First-principles data

r2SCAN run on CaNi4O8 (R-3m) finished: E_f = -1.39 eV/atom
r2SCAN+U run on Mg2VO3 (Immm, #71) finished: E_f = -2.74 eV/atom
r2SCAN run on La3InTe6 (P21212, #18) finished: E_f = -1.52 eV/atom
r2SCAN run on Ca5Pd2Bi (I4/mcm) finished: E_f = -0.72 eV/atom